Computed values

gaseous RuO2Br2⁻, doublet, anion of: dibromodioxoruthenium by ωB97M-V//ωB97X-D3(BJ) -> quartet-state electronic energy with respect to the doublet state 0.27 eV